Simulation summary

monoclinic In$_{7}$P$_{6}$Sb (space group #8), Pb$_{\mathrm{In}}$ (site 5 of 7), 1 of 21 replaced by DFT (PBEsol) → ΔE$_{sub}$ 1.20 eV
tetragonal Sc$_{3}$Zn$_{2}$In(101) slab (space group #123), t$_{film}$ = 9.5 Å by DFT (r2SCAN) → average nearest-neighbor distance ⟨d$_{NN}$⟩ 2.856 angstrom, vertical distance between the film's topmost and bottommost nuclei 8.389 angstrom, minimum distance between any two atoms 2.742 angstrom
Ti3Cu2Al4 (space group C2/m), (010) surface, 8.5 Å film by hybrid DFT (HSE06) → calculated band gap 0.00 eV
hexagonal Pt$_{2}$Si$_{3}$ (space group #194), W$_{\mathrm{Si}}$ (4-fold site), 1 of 18 replaced by DFT (LDA) (remark: doubtful: it includes the strain energy of another functional's geometry) → ΔE$_{sub}$ 2.70 eV
tetragonal Y$_{5}$InTe$_{4}$(001) slab (space group #87), t$_{film}$ = 9.1 Å by r²SCAN+SOC → DOS near E$_{F}$ (about ±0.2 eV) 0.376 states/eV per atom
orthorhombic RaAg$_{2}$SiSe$_{4}$(001) slab (space group #23), t$_{film}$ = 8.4 Å by DFT (PBEsol) → calculated direct band gap 1.482 eV
triclinic vanadium oxydifluoride (VOF$_{2}$) (space group #1), Ga$_{\mathrm{V}}$ (site 4 of 4), 1 of 12 replaced by HISS → net spin magnetic moment per cell 10 μ_B, largest atomic spin magnetic moment 1.566 μ_B
Fe2CoPtB2 (space group Fmm2), (110) surface, 3.7 Å film by hybrid DFT (HSE06) (remark: doubtful: it includes the strain energy of another functional's geometry) → specific surface energy 1.73 J/m2
tetragonal Sr$_{2}$Mg$_{3}$GaSn$_{4}$ (space group #115), Va$_{\mathrm{Sn}}$[0] (site 3 of 3), periodic cell with 30 atoms by r²SCAN+SOC → DOS near E$_{F}$ (about ±0.4 eV) 0.339 states/eV per atom
monoclinic Bi$_{3}$SbSe$_{3}$Te$_{3}$ (space group #8), Pb$_{\mathrm{Bi}}$ (site 2 of 3), 1 of 9 replaced by r²SCAN+D3(BJ) → cell length a 7.314 angstrom, unit-cell parameter b 4.219 angstrom, c-axis length 20.41 angstrom, ⟨d$_{NN}$⟩ (dopant site, 6-fold coordination) 3.153 angstrom, atomic volume change ΔΩ/Ω$_{0}$ -0.047 %
hexagonal Zr$_{3}$MnAl$_{3}$Si$_{2}$ (space group #189) by DFT (PBEsol) → bulk modulus B$_{0}$ 138 GPa
tetragonal indium phosphate (InPO$_{4}$) (space group #141), Va$_{\mathrm{In}}$[0], periodic cell with 36 atoms by DFT (r2SCAN) → net spin magnetic moment per cell 3 μ_B, largest atomic spin magnetic moment 0.396 μ_B
tetragonal RbAuS$_{2}$(100) slab (space group #127), t$_{film}$ = 15.3 Å by hybrid DFT (HSE06) → calculated direct band gap 2.304 eV
tetragonal magnesium silicide (Mg$_{2}$Si) (space group #129), (100) surface plane, t$_{film}$ = 4.1 Å by DFT (r2SCAN) → DOS near E$_{F}$ (about ±0.2 eV) 0.092 states/eV per atom
Sc3PdAg3O8 (space group C2/m), neutral Ag vacancy (site 2 of 2), 30-atom cell by HLE16 → net spin magnetic moment per cell 1 μ_B, largest atomic spin magnetic moment 0.129 μ_B
tetragonal WPd$_{2}$Ag (space group #123) by hybrid DFT (HSE06) → formation energy per atom -0.05 eV per atom